Calculated properties

crystal & symmetry & case & functional & remark & result \\
\hline
CoGeMn & I4mm, tetragonal & - & PBEsol & - & ΔEf -0.04 eV atom⁻¹ \\
La2Cr2CSi2 & I4/mmm & at 6 GPa & HSE06 & - & N(E) within ~0.2 eV of EF 0.481 states/eV per atom \\
ordered Sn₂.₅Si₀.₅C₂ & Cm, monoclinic & - & PET-MAD-S 1.6 (machine-learned potential) & without LO-TO splitting & highest phonon wavenumber at q = 0 (without LO–TO splitting) 1167 1/cm \\
Ni5Cu3In4 & P3m1 & - & r2SCAN & - & cell volume per atom 13.9 A^3/atom \\
Ge₂PtTi₆ & P6̄2m, hexagonal & - & WC & - & ΔEf -0.65 eV atom⁻¹ \\
ordered Nb₃Al₀.₅Ga₀.₅ & Pm3̄, cubic & at the lattice parameters of Nb₆AlSn & LDA (VWN) & - & N(E) within ~0.2 eV of EF 1.547 states/eV per atom \\
C₂₀H₂₀F₆O₄PS₁₂ & P1̄, triclinic & 0.5 GPa & r2SCAN+D3(BJ) & - & N(E) within ~0.4 eV of EF 0.066 states/eV per atom \\
Cu₂IrNi & C2/m, monoclinic & +2% (100) biaxial strain, out-of-plane dimension fixed & r2SCAN+rVV10 & - & N(E) within ~0.2 eV of EF 0.986 states/eV per atom; average Fermi velocity 2.834 10⁵ m/s \\